DFT results

## nickel diffusion along the Σ5 (210)[001] symmetric tilt grain boundary in fcc rhodium
RPBE results
remark: the same calculation in r2SCAN missed its lab check
activation energy including any defect formation (along [001]): 1.41 eV
activation energy including any defect formation (along [1-20]): 1.94 eV
activation energy in the easiest direction minus the bulk's: -1.79 eV
activation energy in the easiest direction minus the bulk's, plus the segregation energy: -1.98 eV

## Cl GB diffusion in fcc Cu (along the Σ3(112)[1-10] STGB)
r²SCAN results
remark: this method missed its lab check
activation energy including any defect formation (along [11-1]): 1.32 eV